crystal  space group  system  theory  result
TaN  P-6m2  free-standing 0.72 nm thick (0001) film, 5 atomic layers, both faces Ta-terminated, with 6.7 Cl atoms/nm² adsorbed in an ordered layer on the top face  DFT-r2SCAN  z(Cl) − z(highest film atom) 1.80 Å; shortest Cl–Ta adsorbate–substrate distance 2.50 Å; shortest distance from adsorbed Cl to Cl 2.94 Å
NbAs  I41md  isolated 1.18 nm thick (001) slab, 8 atomic planes, different top and bottom terminations (top: Nb), ordered array of 8.3 Cl adatoms per nm² on the upper surface  DFT-r2SCAN  z(Cl) − z(highest film atom) 1.87 Å; shortest Cl–Nb adsorbate–substrate distance 2.55 Å
Rh  Fm-3m  isolated 0.66 nm thick (111) slab, slab of 3 atomic layers, ordered Cl adlayer (8 atoms/nm²) on the top surface  DFT-r2SCAN  z(Cl) − z(highest film atom) 1.93 Å; shortest Cl–Rh adsorbate–substrate distance 2.38 Å; shortest distance from adsorbed Cl to Cl 2.69 Å
NiAl  Pm-3m  free-standing 0.74 nm thick (111) film, 9 atomic layers, both faces Al-terminated, with 7.1 Cl atoms/nm² adsorbed in an ordered layer on the top face  DFT-r2SCAN  z(Cl) − z(highest film atom) 2.08 Å; shortest Cl–Al adsorbate–substrate distance 2.08 Å